First-principles data

Q: What does transition-state theory on optB88-vdW//r2SCAN+rVV10 give for aniline adsorbed on methylated amorphous SiO2 (a model of SiOCH), with 2.8 Si-CH3 and 1.4 OH per nm² (1.45 nm² cell) (remark: not checked against measurements; one patch of a glass that a learned potential made; the slab may have a lower form)?
A: The Arrhenius E_a for molecular desorption at 250 °C is 1.02 eV, the log10 k_des (k_des in s⁻¹) for desorption of the intact molecule at 150 °C is 5.4, the log10 k_des (k_des in s⁻¹) for desorption of the intact molecule at 250 °C is 7.8, the log10 k_des (k_des in s⁻¹) for desorption of the intact molecule at 350 °C is 9.3 and the log10 k_des (k_des in s⁻¹) for desorption of the intact molecule at 450 °C is 10.4.

Task: estimate the r2SCAN result for substitutional carbon on the magnesium site (C_Mg) in magnesium aluminium oxide spinel (remark: the spin is unsure).
Answer: no. of unpaired electrons for defect charge +2 0.0, no. of unpaired electrons for defect charge 0 0.0, no. of unpaired electrons for defect charge -1 1, no. of unpaired electrons for defect charge -2 2, local magnetic moment on the C atom in charge state -1, within its PAW sphere 0.38 Bohr magnetons and local magnetic moment on the C atom in charge state -2, within its PAW sphere 0.68 Bohr magnetons